Simulation summary

With r²SCAN+rVV10, we obtain for a 5-layer stack of GaS in AbbA BccB AbbA BccB AbbA stacking (sites lettered from the bottom, anions in capitals) (remark: not checked against measurements) an interlayer binding energy per interface of 15.60 meV/Å², an electrostatic potential offset between vacuum plateaus (top minus bottom) of 0.0 mV and an out-of-plane 2D polarization (positive upward) of 0.000 pC/m.
Calculations on an O atom (bonded to 2 Ga and 2 Zn; to 2 Ga and 1 Zn without the defect; 3.54 Å from the defect) at interstitial H (charge -1; as a hydroxyl; nearest metals In at 2.5 Å, Zn at 2.5 Å, In at 2.9 Å, Zn at 3.0 Å and In at 3.2 Å) in amorphous oxide with a metal composition of In:Ga:Zn = 2:2:1 with r2SCAN meta-GGA (remark: such values missed their lab check; a learned potential made the glass; metals trap two of the electrons, and in HSE06 such forms are almost never as stable as charge +1; includes a lasting rearrangement of the glass; the sign means little, as η is near 1) yield a nuclear quadrupole coupling constant C_Q of ¹⁷O of 1.75 MHz and an EFG asymmetry parameter η of 0.99.
With DD-PBE0 on HSE06 geometries, we obtain for F_{C}-V_{Si} in 4H-SiC [P63mc] (4H polytype, charge +1, spin 1, on the hexagonal site of Si and the quasi-cubic site of C, about Cs symmetry, nucleus: Si with 4 C at 1.83 to 1.91 Å, 1.83 Å from the atom with the most spin, mean of 2 alike, the lower in isotropic coupling's size of 2 such) a N↑ − N↓ in the atom's Voronoi cell of 0.007 electrons.
With r²SCAN + a Boltzmann size-effect model, we obtain for CsCl-type RhAl ((001) top surface, current along [100], single crystal with fully diffuse surfaces) (remark: not checked against measurements; its bulk resistivity comes from a calculation that missed its lab check) a square-wire resistivity at 295 K and 5 nm linewidth of 54.8 μΩ-cm, a square-wire resistivity at 295 K and 10 nm linewidth of 30.1 μΩ-cm and a square-wire resistivity at 295 K and 20 nm linewidth of 17.4 μΩ-cm.